Calculated properties

At the DFT-PBE level, a (001)-oriented MoPt$_{2}$ surface (space group #71) (4.2 Å thick) shows an average nearest-neighbour interatomic distance of 2.773 Å, a film thickness measured between the outermost atomic centers of 2.770 Å and a minimum interatomic distance of 2.770 Å.
At the DFT-PBE level, the point defect H$_{i}^{0}$ in monoclinic caustic soda (space group #11) (supercell of 24 atoms) shows a largest displacement of a host atom of 0.168 Å.
According to DFT (LDA), a (110)-oriented elpasolite-type AgCs$_{2}$F$_{6}$In surface (12.7 Å thick) has an ionization energy of 6.3 eV.
At the PBE0@PBE level, HfO$_{10}$Zr$_{4}$ (space group #87) shows a calculated band gap of 6.2 eV.
At the revTPSS level, GeO$_{4}$Si (space group #20) (remark: doubtful: it includes the strain energy of another functional's geometry) shows a formation enthalpy of -2.1 eV per atom.
At the DFT-PBEsol level, Zr substituting for Ta (6-fold site) in Ti3Ta3Al2C4 (space group P-3m1) (1 in 12) shows a ΔE$_{sub}$ of 0.1 eV.
At the HSE06@PBE level, the (100) surface of HfGeO4 (space group I-4m2) (7.7 Å film) shows an ionization energy of 8.0 eV.
According to DFT-PBEsol, Ge$_{3}$SiTi$_{2}$ (space group #5) has an a-axis lattice constant of 4.933 Å, a b-axis lattice constant of 8.446 Å, a cell parameter along the c axis of 4.989 Å, a ρ$_{calc}$ of 6.277 g cm⁻³, an average nearest-neighbour interatomic distance of 2.588 Å and a β (conventional cell) of 119.6 deg.